Calculated properties

DFT-PBEsol run on Cu1 F4 Ga1 [Cmmm], external pressure of 1 GPa (remark: doubtful) finished: average DOS within approximately ±0.2 eV of the Fermi level = 0.250 states/eV per atom
LDA (VWN) run on S2 Se1 Sn4 Te1 [Pm] finished: calculated energy band gap = 0.5 eV
DFT-PBE run on Cr1 Mn1 O1 S1 [Pm] finished: d_avg (Cr site to first-shell neighbours) = 1.923 angstrom
DFT (LDA) run on Hf1 O8 Ti1 Zr2 [Pmm2], external pressure of 5 GPa finished: maximum distance from Zr to its first-shell neighbors = 2.383 angstrom, dilatation ΔV/V = -2.340 %